Computed values

formula	system	method	ground-state partial charge on Zr from Bader analysis [e]	Zr Bader charge (core-hole state, incl. hole charge) [e]
bare (1̄11) surface of monoclinic ZrO₂	surface Zr atom (bonded to 6 O, and to N of the adsorbate; 1.1 Å below the adsorbate-free surface's top heavy atom) beside intact adsorbed aniline, coverage = 0.75/nm2	r2SCAN on r2SCAN+rVV10 geometries	2.64	2.66